First-principles data

compound, symmetry, system, theory, remark, result
Ga on In's site beside a vacancy of Se in free-standing monolayer InSe, -, -, HSE, not checked against measurements, "formation energy when neutral (from solid Ga, solid In and solid Se) 2.66 eV"
Sn at a Σ = 7 (0001) twist boundary in hcp Ru, -, one solute atom per 1.33 nm², GGA-PBEsol, only its sign in r2SCAN was checked against measurements, "change in ideal work of separation per segregant atom, Rice-Wang thermodynamic model, segregant at its most favourable site on either fracture surface (negative if embrittling) -1.83 eV"
zinc-blende AlAs, F-43m, "Ga migration by the vacancy mechanism, path: the lowest for long-range travel, on Al's site, paired with a vacancy of Al, charge -3", r²SCAN, a rival form or path lies close; not checked against measurements, "activation volume for migration (positive when the barrier increases with pressure) 0.0 Å3; biaxial strain sensitivity of the activation energy for migration, (001) plane, tension positive, signed minimum over orientations -45 meV/%; highest slope of migration energy vs. tensile biaxial strain in the (001) plane among hop orientations 89 meV/%; lowest (signed) strain coefficient of the migration energy among orientations, under uniaxial tension along [110] -26 meV/%; highest change in migration barrier per unit tensile strain over all orientations, uniaxial stress along [110] 54 meV/%"
"short-circuited Ir/PbTiO₃/Ir heterostructure (tetragonal P4mm film, all layers (001)-oriented)", -, "16 cation planes thick, ending in TiO2 below and PbO above, fcc Ir strained to fit the film, abrupt single-domain model, polarized toward the top interface", LDA on r²SCAN+rVV10 geometries, the same calculation in HSE06 missed its lab check, n-type Schottky barrier with polarisation pointing away from the interface 0.48 eV; electron barrier height for polarization directed toward the interface 0.72 eV; Φp (P pointing away from the interface) 1.18 eV; p-type Schottky barrier with polarisation pointing towards the interface 0.94 eV
a-InGaO (In:Ga = 1:5), -, "O atom (bonded to 3 Ga; 2.83 Å from the defect) at interstitial H (charge -1; as H on metal; nearest metals Ga at 1.5 Å, Ga at 3.0 Å, Ga at 3.0 Å, Ga at 3.2 Å and Ga at 3.3 Å)", r²SCAN, such values missed their lab check; a learned potential made the glass; usually not the lowest form at this charge, NQCC C_Q for ¹⁷O 3.39 MHz; quadrupolar asymmetry parameter ηQ 0.56
ferroelectric LiNbO₃, -, "Pt_{Li}, in the growth that favours it most, with chemical potentials relative to the elements of 0 eV for Pt and -3.24 eV for Li", r²SCAN with HSE06 band edges, an unsure finite-size correction; not checked against measurements, defect formation energy of the +5 charge state for EF at the valence band edge -8.81 eV; defect formation energy of the +4 charge state for EF at the valence band edge -8.07 eV
amorphous 3:2:1 indium-gallium-zinc oxide, -, "O atom (of a hydroxyl; neighbours Ga at 1.90 Å (which has 4 O), Zn at 2.00 Å (5 O); H at 1.000 Å; 1.0 Å from the defect) at interstitial H (charge +1; as a hydroxyl; nearest metals Ga at 2.2 Å, Ga at 2.4 Å, Zn at 2.5 Å, In at 3.0 Å and In at 3.0 Å), 1 eV broadening, energy scale calibrated to ZnO's measured peak", r²SCAN with half a core hole, such values missed their lab check; a learned potential made the glass, "onset energy of the oxygen K-edge NEXAFS spectrum at the 0.25 Mb level 533.63 eV; O K-edge XAS intensity-weighted average energy (IWAE, 528–548 eV) 540.40 eV; photon energy of the 1st of 2 absorption maxima at the oxygen K edge 539.8 eV; O K-edge photoabsorption peak location (no. 2 of 2) 546.3 eV"
"amorphous SiO2 of ordinary density, built by bond switching", -, "reaction Si-O + HCl → Si-Cl + H-O of one molecule with one Si-O bond, at one 1.62 Å bond picked as typical, with the attacked Si bonded to 4 O, and the leaving O to 2 Si at an angle of 156° to the bond, with the molecule beside it, before it reacts", r²SCAN+rVV10, the glass is a bond-switching model, r(Si_attacked–O_leaving) 1.62 angstrom; distance between the attacked Si and the Cl of the molecule 3.73 angstrom; internuclear distance r from the transferred H to the Cl of the attacking molecule 1.29 angstrom; distance of the transferred hydrogen atom from the leaving oxygen atom 4.35 angstrom
(100) face of bare copper, -, "ordered monolayer of the alcohol C4H10O (R-OH → RO* + ½ H2, R = butyl), 4.51 molecules per nm², 2 per cell", optB88-vdW on rev-vdW-DF2 geometries, this kind of calculation missed its lab check; such changes were mostly too negative; noisy by about 0.05 eV, work-function modification Δϕ due to the coating -1.14 eV
AlN, -, "Au_{Al}, neutral, 2 unpaired electrons", r²SCAN, "rough, as its electronic state depends on the k-points", distance of the gold atom from its nominal lattice position 0.13 angstrom
polar orthorhombic HfO₂, Pca2₁, "Si_{Hf}-V_{O} complex, charge -1, spin 1/2, on the O site with 3 Hf at a mean 2.10 Å, about C1 symmetry, nucleus: Hf with 7 O at 2.07 to 2.26 Å, 3.15 Å from the atom with the most spin", HSE, the electron may be partly the host's own; the isotropic part lacks core polarization, smallest-magnitude principal value of the ¹⁷⁷Hf hyperfine tensor 1.27 MHz; principal component of A(¹⁷⁷Hf) with the second-largest magnitude -4.21 MHz; ¹⁷⁷Hf A-tensor eigenvalue of largest magnitude -5.84 MHz
gas-phase ion-pair formation e⁻ + BMe3(thf) → BMe2(thf)⁺ + CH3⁻ + e⁻, -, thf: tetrahydrofuran, ωB97M-V//ωB97X-D3(BJ), not checked against measurements, thermodynamic energy threshold E_thr at 0 K 7.98 eV